We ran r2SCAN+rVV10 on Sr2La2MgTi3O12 (space group P1) and found that its total magnetic moment per atom is 0.0 μB per atom.
We ran r2SCAN+rVV10 on trigonal InSnS3 (space group #162) and found that its total magnetic moment per atom is 0.0 μB per atom.
When orthorhombic K3B5O8(OH)2 (space group #43) is calculated with r2SCANh, the total magnetic moment per atom is 0.0 μB per atom.
We ran DFT-r2SCAN on Co2O3 (space group Pbcn) and found that its total magnetic moment per atom is 0.0 μB per atom.
We ran vdW-DF3-opt2 on monoclinic Rb2Zn2O3 (space group #14) and found that its total magnetic moment per atom is 0.0 μB per atom.
We ran DFT-HSE06 on monoclinic Na3HfNbSi3O12 (space group #9) and found that its total magnetic moment per atom is 0.0 μB per atom.
We ran DFT-r2SCAN on ZrCr2 (space group Cmcm) and found that its total magnetic moment per atom is 0.0 μB per atom.
We ran r2SCAN+rVV10 on tetragonal CdP2 (space group #98) and found that its total magnetic moment per atom is 0.0 μB per atom.
When monoclinic Ba2Si3O8 (space group #14) is calculated with r2SCAN0, the total magnetic moment per atom is 0.0 μB per atom.
We ran r2SCAN+rVV10 on tetragonal BiIn3Te2 (space group #139) and found that its total magnetic moment per atom is 0.0 μB per atom.
When orthorhombic MgGeN2 is calculated with DFT-r2SCAN, the total magnetic moment per atom is 0.0 μB per atom.
When monoclinic YAsP4 (space group #11) is calculated with DFT-r2SCAN, the total magnetic moment per atom is 0.0 μB per atom.
When monoclinic RbSO2F (space group #11) is calculated with rev-vdW-DF2, the total magnetic moment per atom is 0.0 μB per atom.
We ran DFT-r2SCAN on wittichenite-type Cu3SbS3 and found that its total magnetic moment per atom is 0.0 μB per atom.
When LaMg4Zn2 (space group Pnnm) is calculated with DFT-r2SCAN, the total magnetic moment per atom is 0.0 μB per atom.
When Zn3BeS4 (space group I-42m) is calculated with r2SCAN+rVV10, the total magnetic moment per atom is 0.0 μB per atom.